DFT results

At the PBEsol level, the Li-rich antiphase boundary on (1 0 0) with displacement vector 1/2[1 -1 0] in L12 Al3Li (remark: not checked against measurements) shows an antiphase boundary energy (at the chemical potential of elemental Al) of 0.152 J/m². At the r²SCAN level, the fault with a rigid-body translation of about [0.7 -0.7 0.5] originating from a 1/2[1 1̄ 1] antiphase domain boundary on (1 1 0) in CsCl-structure RhAl (remark: not checked against measurements; it slid to another displacement vector as it relaxed) shows an antiphase boundary energy of 0.751 J/m². According to PBEsol, the antiphase boundary on (1 0 0) with displacement vector 1/3[0 0 1] in C11b WSi2 (remark: not checked against measurements) has an antiphase boundary energy of 2.234 J/m². According to r²SCAN, the a fault with a vector of about [0.67 -0.33 0.16], which began as the Al-rich antiphase boundary on (1 1 1) with displacement vector 1/2[1 -1 1] in CsCl-type IrAl (remark: not checked against measurements; it slid to another displacement vector as it relaxed) has an antiphase boundary energy (at the chemical potential of elemental Al) of -0.226 J/m². At the PBEsol level, the antiphase boundary on (1 1 0) with displacement vector 1/2[1 -1 0] in L12 Al3Lu (remark: not checked against measurements) shows an antiphase boundary energy of 0.633 J/m². At the r²SCAN level, the antiphase boundary on (0 0 1) with displacement vector 1/2[1 0 0] in fluorite CoSi2 (remark: not checked against measurements) shows an antiphase boundary energy of 0.661 J/m². At the RPBE level, the Si-rich antiphase boundary on (0 0 1) with displacement vector 1/3[0 0 1] in C11b MoSi2 (remark: not checked against measurements) shows an antiphase boundary energy (at the chemical potential of elemental Si) of 3.050 J/m². According to r²SCAN, the 1/2[1 1̄ 1](1 1 0) antiphase boundary in CsCl-type ScAl (remark: not checked against measurements) has an antiphase boundary energy of 0.381 J/m². At the RPBE level, the Ni-rich antiphase boundary on (1 1 1) with displacement vector 1/2[1 -1 1] in CsCl-type NiAl (remark: not checked against measurements) shows an antiphase boundary energy (at the chemical potential of elemental Al) of 1.546 J/m². According to RPBE, the Au-rich antiphase boundary on (1 1 1) with displacement vector 1/2[1 0 0] in fluorite AuAl2 (remark: not checked against measurements) has an antiphase boundary energy (at the chemical potential of elemental Al) of 0.680 J/m². According to r²SCAN, the fault with a rigid-body translation of about [0.65 -0.65 0.5] originating from a 1/2[1 1̄ 1] antiphase domain boundary on (1 1 0) in CsCl-structure OsAl (remark: not checked against measurements; it slid to another displacement vector as it relaxed) has an antiphase boundary energy of 0.316 J/m².